Calculations on Sc5In3 in C2/m with PBEsol yield a shortest distance from In to another atom of 2.927 Å. Calculations on InSb (indium antimonide) in C2/m with r2SCAN yield a shortest distance from In to another atom of 3.231 Å.